Relaxed structures from a DFT study of La on Zr's site in HfZrO4 (P-1)

They can include metastable forms and reference structures, such as a clean host or a free molecule. Learned potentials proposed many of the starting structures, and made any amorphous part.

A periodic cell (Hf12LaO48Zr11, charge +1), relaxed in r2SCAN with forces of up to 0.34 eV/Å left:
72
Lattice="-6.0065 5.1987 -5.2178 -6.0416 -5.2094 -5.2139 -3.3502 0.0228 10.493" pbc="T T T"
La -10.15 0.105 -6.693
Hf -7.324 2.856 -6.294
O -9.057 1.952 -6.016
O -8.179 -0.813 -5.494
O -11.036 -1.413 -5.192
O -6.259 -3.953 -5.149
O -6.22 1.304 -5.134
O -11.438 1.315 -5.037
O -8.11 -1.8 -4.371
O -8.071 3.498 -4.365
Hf -9.81 2.428 -4.134
Zr -12.053 -0.211 -3.681
Zr -6.838 -0.151 -3.709
O -8.622 0.883 -3.444
O -5.413 3.735 -2.757
O -10.447 -1.39 -2.694
O -5.259 -1.335 -2.713
O -5.888 -3.78 -2.581
O -5.824 1.307 -2.502
O -10.933 1.354 -2.486
O -7.62 -0.906 -1.847
O -2.433 -0.763 -1.765
O -7.619 4.364 -1.756
O -12.717 -0.848 -1.724
Zr -9.331 0.212 -1.566
Zr -14.451 0.191 -1.486
Zr -4.222 0.204 -1.525
Hf -6.456 -2.407 -1.093
Hf -6.498 2.793 -1.078
O -3.081 1.898 -0.895
O -8.214 -3.454 -0.787
O -8.171 1.723 -0.799
O -10 -1.265 -0.112
O -4.926 -1.272 -0.097
O -5.395 1.226 0.106
O -10.467 1.306 0.054
O -7.28 -1.725 0.817
O -7.256 3.462 0.846
O -12.299 -1.747 0.942
Hf -8.951 -2.831 1.09
Hf -3.95 2.323 1.113
Hf -8.929 2.421 1.1
Zr -11.071 -0.113 1.358
Zr -6.085 -0.245 1.523
Zr -0.882 -0.215 1.534
O -12.801 0.849 1.673
O -7.784 -4.344 1.796
O -7.844 0.842 1.812
O -2.636 0.92 1.768
O -4.472 -1.329 2.505
O -9.544 3.84 2.53
O -9.836 -1.333 2.607
O -10.038 -3.866 2.733
O -4.987 1.351 2.731
O -10.15 1.338 2.761
O -6.798 -0.872 3.443
Zr -8.508 0.239 3.746
Zr -3.346 0.229 3.709
Hf -5.584 -2.369 4.125
Hf -10.582 -2.56 4.212
Hf -5.553 2.806 4.171
O -7.321 -3.417 4.397
O -7.285 1.772 4.42
O -4.003 -1.26 5.11
O -9.064 -1.307 5.188
O -9.079 3.963 5.158
O -4.481 1.293 5.344
O -6.276 -1.757 6.071
Hf -8.007 2.407 6.336
Hf -8.008 -2.789 6.351
Zr -5.13 -0.211 6.757
O -6.874 0.858 7.023

A periodic cell (Hf12LaO48Zr11, charge +1), relaxed in r2SCAN with forces of up to 0.25 eV/Å left:
72
Lattice="-6.0065 5.1987 -5.2178 -6.0416 -5.2094 -5.2139 -3.3502 0.0228 10.493" pbc="T T T"
O -9.04 -2.285 -7.14
La -10.062 0.061 -6.627
Hf -7.303 2.878 -6.247
O -9.005 1.912 -5.958
O -11.047 -1.415 -5.17
O -6.251 -3.913 -5.101
O -6.221 1.317 -5.077
O -11.413 1.315 -5.004
O -8.209 -1.54 -4.654
O -8.089 3.546 -4.36
Hf -9.802 2.443 -4.103
Hf -9.875 -2.756 -4.048
Zr -12.06 -0.191 -3.659
Zr -6.887 -0.203 -3.703
O -8.607 0.919 -3.412
O -5.288 -1.361 -2.704
O -10.435 -1.325 -2.666
O -5.453 3.761 -2.728
O -5.831 -3.814 -2.521
O -5.813 1.305 -2.445
O -10.916 1.392 -2.448
O -7.644 -0.953 -1.867
O -12.726 -0.836 -1.73
O -2.45 -0.766 -1.734
O -7.656 4.35 -1.746
Zr -4.296 0.105 -1.536
Zr -14.455 0.211 -1.453
Zr -9.319 0.239 -1.536
Hf -6.462 -2.443 -1.062
Hf -6.489 2.806 -1.06
O -3.043 1.842 -0.895
O -8.198 -3.466 -0.738
O -8.133 1.699 -0.741
O -4.936 -1.3 -0.092
O -9.974 -1.245 -0.091
O -5.275 1.239 0.143
O -10.453 1.328 0.088
O -7.272 -1.682 0.836
O -7.272 3.514 0.847
O -12.303 -1.67 0.88
Hf -8.937 -2.808 1.13
Hf -8.92 2.449 1.131
Zr -11.042 -0.103 1.381
Zr -6.051 -0.196 1.536
Zr -0.872 -0.195 1.563
O -12.768 0.866 1.733
O -7.76 -4.298 1.84
O -2.599 0.979 1.78
O -7.785 0.915 1.861
O -4.464 -1.29 2.515
O -9.756 -1.28 2.623
O -9.539 3.866 2.564
O -10.015 -3.844 2.777
O -10.118 1.361 2.796
O -4.943 1.405 2.764
O -6.768 -0.832 3.472
Zr -3.353 0.248 3.729
Zr -8.456 0.31 3.783
Hf -10.495 -2.441 4.237
Hf -5.581 -2.338 4.154
Hf -5.541 2.846 4.192
O -7.313 -3.398 4.439
O -7.268 1.812 4.477
O -4.005 -1.237 5.134
O -9.076 -1.24 5.195
O -9.071 3.986 5.194
O -4.476 1.322 5.387
O -6.267 -1.751 6.103
Hf -7.975 -2.818 6.389
Hf -7.963 2.425 6.424
Zr -5.124 -0.185 6.793
O -6.901 0.802 7.027

A periodic cell (Hf24LaO96Zr23, charge +1), relaxed in r2SCAN:
144
Lattice="4.2063 -10.4216 -5.2528 -4.2767 -10.3946 5.2606 -6.9153 -0.0147 -10.4522" pbc="T T T"
Zr -3.621 -10.645 -14.186
O -2.571 -9.02 -13.054
O -4.347 -11.295 -12.249
O -4.295 -6.095 -12.242
La -0.839 -10.318 -11.962
Hf -3.127 -7.629 -11.556
Hf -3.234 -12.844 -11.549
O -4.92 -13.901 -11.252
O -4.87 -8.673 -11.273
O -6.741 -11.696 -10.56
O -6.7 -6.488 -10.562
O -6.683 -1.29 -10.568
O -6.736 -16.915 -10.549
O -1.711 -11.847 -10.451
O -2.089 -9.106 -10.279
O -3.931 -17.373 -9.663
O -3.993 -12.146 -9.641
O -3.898 -6.956 -9.642
Hf -5.664 -18.444 -9.378
Hf -5.62 -8.013 -9.381
Hf -0.456 -8.009 -9.374
Hf -5.601 -2.839 -9.361
Hf -0.658 -13.303 -9.341
Hf -5.664 -13.235 -9.345
Zr -7.859 -15.857 -8.907
Zr -2.77 -15.884 -8.934
Zr -7.837 -10.623 -8.915
Zr -2.734 -10.648 -8.93
Zr -2.704 -5.457 -8.945
Zr -7.831 -5.414 -8.925
O -4.458 -9.54 -8.67
O 0.699 -9.541 -8.666
O -4.435 -4.361 -8.665
O -4.478 -14.748 -8.65
O -1.099 -6.575 -7.953
O -6.351 -1.469 -7.985
O -6.252 -16.96 -7.936
O -6.275 -11.766 -7.935
O -1.126 -11.801 -7.937
O -6.24 -6.558 -7.947
O -6.778 -14.252 -7.687
O -1.663 -14.274 -7.729
O -1.601 -9.078 -7.706
O -6.758 -9.04 -7.738
O -6.742 -3.901 -7.698
O 1.693 -11.309 -7.081
O -3.423 -16.44 -6.996
O -3.437 -11.287 -7.018
O -8.556 -6.062 -7.01
O -3.391 -6.056 -6.995
O -8.539 -11.257 -6.948
Zr -5.145 -10.169 -6.784
Zr -5.189 -15.398 -6.727
Zr -0.029 -10.201 -6.748
Zr -5.145 -4.995 -6.749
Hf -2.264 -17.966 -6.293
Hf -7.397 -12.806 -6.278
Hf -2.28 -12.796 -6.286
Hf -7.398 -7.57 -6.333
Hf -2.222 -7.606 -6.317
O -9.127 -8.626 -6.062
O -3.984 -3.332 -6.094
O -3.975 -18.905 -5.985
O -4.005 -13.865 -5.995
O -9.116 -13.847 -6.001
O -3.944 -8.659 -6.039
O 1.165 -8.681 -6.046
O -3.067 -0.814 -5.486
O -5.851 -16.873 -5.307
O -0.674 -16.859 -5.335
O -5.81 -11.669 -5.342
O -0.724 -11.682 -5.324
O -5.805 -6.5 -5.338
O -0.664 -6.488 -5.33
O -6.252 -9.099 -5.176
O -6.316 -14.32 -5.073
O -1.179 -14.315 -5.12
O -1.161 -9.129 -5.101
O -6.295 -3.992 -5.097
O -1.129 -3.95 -5.107
O 2.089 -12.136 -4.459
O -2.986 -17.325 -4.358
O -3.062 -12.129 -4.396
O 2.139 -6.963 -4.431
O -2.982 -6.949 -4.399
O -2.992 -1.79 -4.37
O -8.125 -12.141 -4.273
Hf -4.746 -13.242 -4.119
Hf 0.393 -13.213 -4.144
Hf -4.696 -7.984 -4.145
Hf 0.415 -8.031 -4.14
Zr -6.879 -10.524 -3.87
Zr -1.803 -15.817 -3.703
Zr -1.836 -10.623 -3.693
Zr -1.792 -5.441 -3.677
O -8.601 -9.531 -3.561
O -3.521 -4.282 -3.45
O -3.548 -14.725 -3.412
O 1.553 -14.732 -3.442
O -3.616 -9.56 -3.419
O 1.549 -9.556 -3.445
O -0.237 -16.977 -2.719
O -0.267 -11.762 -2.721
O -5.34 -6.561 -2.717
O -0.215 -6.566 -2.716
O -5.645 -11.756 -2.624
O -0.771 -19.464 -2.517
O -5.826 -14.292 -2.472
O -0.744 -14.249 -2.486
O -5.931 -9.074 -2.482
O -0.75 -9.053 -2.494
O -0.701 -3.842 -2.497
O -2.521 -16.478 -1.767
O -2.59 -11.298 -1.78
O -2.527 -6.068 -1.787
Zr -4.23 -15.432 -1.495
Zr 0.82 -15.4 -1.515
Zr -4.294 -10.176 -1.483
Zr 0.849 -10.185 -1.515
Zr -4.247 -4.959 -1.501
Zr 0.893 -4.983 -1.515
Hf -1.384 -18.014 -1.067
Hf -1.383 -12.796 -1.07
Hf -1.351 -7.593 -1.08
Hf -1.336 -2.373 -1.085
Hf -6.375 -12.979 -1.007
O -3.105 -13.868 -0.772
O -3.081 -8.659 -0.81
O -3.062 -3.455 -0.796
O -4.872 -11.723 -0.048
O -0.306 -19.547 0.083
O -0.312 -14.343 0.129
O -5.364 -9.085 0.128
O -0.275 -9.122 0.111
O -0.248 -3.917 0.117
O -2.091 -6.941 0.819
O -2.099 -12.159 0.86
Hf -3.807 -13.199 1.148
Hf -3.799 -7.992 1.107
Zr -6.012 -10.524 1.557
O -2.672 -14.747 1.832
O -2.672 -9.542 1.799
O -4.467 -11.739 2.542
Zr -3.37 -10.178 3.741

A periodic cell (Hf12LaO48Zr11, charge +1), relaxed in HSE06 with forces of up to 0.54 eV/Å left:
72
Lattice="-6.0065 5.1987 -5.2178 -6.0416 -5.2094 -5.2139 -3.3502 0.0228 10.493" pbc="T T T"
La -10.165 0.113 -6.686
Hf -7.324 2.856 -6.301
O -9.062 1.949 -6.012
O -8.184 -0.818 -5.485
O -11.044 -1.406 -5.19
O -6.259 -3.961 -5.146
O -6.216 1.293 -5.132
O -11.437 1.308 -5.027
O -8.111 -1.778 -4.384
O -8.066 3.514 -4.378
Hf -9.806 2.433 -4.131
Zr -12.054 -0.213 -3.67
Zr -6.838 -0.147 -3.709
O -8.605 0.888 -3.434
O -5.423 3.745 -2.757
O -10.461 -1.381 -2.693
O -5.272 -1.324 -2.716
O -5.881 -3.789 -2.584
O -10.921 1.345 -2.487
O -5.815 1.298 -2.506
O -7.632 -0.907 -1.866
O -2.449 -0.766 -1.779
O -7.638 4.36 -1.772
O -12.734 -0.853 -1.735
Zr -9.328 0.211 -1.576
Zr -14.451 0.192 -1.491
Zr -4.224 0.202 -1.536
Hf -6.457 -2.402 -1.098
Hf -6.502 2.792 -1.083
O -3.092 1.885 -0.887
O -8.214 -3.469 -0.78
O -8.174 1.709 -0.794
O -10.001 -1.256 -0.118
O -4.929 -1.263 -0.101
O -5.389 1.218 0.111
O -10.461 1.298 0.054
O -7.276 -1.714 0.809
O -7.256 3.478 0.838
O -12.291 -1.734 0.938
Hf -8.948 -2.833 1.093
Hf -3.945 2.322 1.119
Hf -8.926 2.424 1.103
Zr -11.06 -0.113 1.358
Zr -6.089 -0.246 1.527
Zr -0.886 -0.214 1.536
O -12.774 0.845 1.696
O -7.765 -4.34 1.813
O -7.827 0.848 1.828
O -2.627 0.916 1.785
O -4.487 -1.319 2.505
O -9.556 3.855 2.526
O -9.842 -1.33 2.607
O -10.028 -3.876 2.732
O -4.977 1.34 2.734
O -10.129 1.33 2.757
O -6.816 -0.879 3.429
Zr -8.509 0.237 3.744
Zr -3.346 0.227 3.705
Hf -5.589 -2.37 4.123
Hf -10.587 -2.565 4.21
Hf -5.554 2.805 4.17
O -7.325 -3.432 4.406
O -7.287 1.759 4.424
O -4.009 -1.251 5.104
O -9.07 -1.303 5.187
O -9.081 3.971 5.153
O -4.478 1.284 5.347
O -6.27 -1.747 6.068
Hf -8.004 2.408 6.338
Hf -8.003 -2.792 6.355
Zr -5.134 -0.209 6.761
O -6.862 0.86 7.032

A periodic cell (Hf12LaO48Zr11, charge +1), relaxed in DD-RSH-CAM with forces of up to 0.52 eV/Å left:
72
Lattice="-6.0065 5.1987 -5.2178 -6.0416 -5.2094 -5.2139 -3.3502 0.0228 10.493" pbc="T T T"
La -10.175 0.117 -6.682
Hf -7.328 2.858 -6.304
O -9.044 1.932 -5.987
O -8.192 -0.835 -5.504
O -11.051 -1.419 -5.192
O -6.247 -3.958 -5.14
O -6.206 1.291 -5.125
O -11.43 1.313 -5.017
O -8.117 -1.759 -4.395
O -8.079 3.543 -4.402
Hf -9.801 2.436 -4.132
Zr -12.058 -0.217 -3.671
Zr -6.841 -0.147 -3.709
O -8.59 0.903 -3.419
O -5.437 3.743 -2.764
O -10.473 -1.378 -2.699
O -5.285 -1.316 -2.725
O -5.877 -3.783 -2.583
O -10.906 1.341 -2.479
O -5.806 1.29 -2.501
O -7.647 -0.924 -1.89
O -12.752 -0.88 -1.761
O -2.468 -0.795 -1.808
O -7.654 4.336 -1.793
Zr -9.324 0.211 -1.576
Zr -14.444 0.19 -1.491
Zr -4.221 0.201 -1.536
Hf -6.466 -2.397 -1.101
Hf -6.505 2.787 -1.082
O -3.073 1.85 -0.855
O -8.202 -3.49 -0.759
O -8.159 1.686 -0.773
O -10.016 -1.253 -0.123
O -4.941 -1.269 -0.112
O -5.376 1.214 0.122
O -10.449 1.301 0.065
O -7.292 -1.69 0.783
O -7.271 3.503 0.811
O -12.308 -1.709 0.916
Hf -8.943 -2.834 1.093
Hf -3.937 2.32 1.121
Hf -8.919 2.427 1.102
Zr -11.064 -0.108 1.36
Zr -6.093 -0.248 1.524
Zr -0.894 -0.213 1.536
O -12.754 0.873 1.72
O -7.747 -4.318 1.835
O -2.617 0.929 1.811
O -7.804 0.874 1.85
O -4.503 -1.319 2.497
O -9.569 3.86 2.514
O -9.861 -1.331 2.601
O -10.012 -3.879 2.744
O -4.96 1.339 2.743
O -10.105 1.332 2.76
O -6.834 -0.905 3.404
Zr -8.503 0.239 3.743
Zr -3.343 0.226 3.707
Hf -5.592 -2.37 4.123
Hf -10.583 -2.569 4.216
Hf -5.557 2.805 4.171
O -7.308 -3.456 4.429
O -7.274 1.737 4.447
O -4.021 -1.253 5.095
O -9.093 3.969 5.142
O -9.08 -1.306 5.182
O -4.467 1.289 5.356
O -6.287 -1.72 6.042
Hf -8.004 2.408 6.336
Hf -8 -2.789 6.354
Zr -5.14 -0.207 6.76
O -6.847 0.888 7.057
